{"formula": "Hf2InN2", "sg": "P2/m", "xc": "rVV10", "average distance d_avg from In to the 3 nearest atoms [Å]": 3.031, "average distance d_avg from Hf to the 3 nearest atoms [Å]": 2.203}